ScTi2N2 (Immm) was studied in DFT-PBEsol, where its formation energy equals -1.69 eV/atom.
BaFeSeO6 (P312) was studied in DFT-r2SCAN, where its formation energy equals -1.60 eV/atom.
CaCdO2 (Pnma) was studied in DFT-r2SCAN, where its formation energy equals -2.15 eV/atom.
MnCoNiAl (F-43m) was studied in PET-OMat-S (machine-learned potential), where its formation energy equals -0.40 eV/atom.
Within DFT-r2SCAN, Fr4ClBr3 (Pm-3m) is found to have a formation energy of -2.07 eV/atom.
Within vdW-DF3-opt2, Sn3S2Te4 (P3m1) is found to have a formation energy of -0.18 eV/atom.
Na3AgBr3I (Pm-3m) was studied in PET-OMAD-S (machine-learned potential), where its formation energy equals -1.23 eV/atom.
Ge2Si3C2 (R3m) was studied in DFT-HSE06, where its formation energy equals 0.43 eV/atom.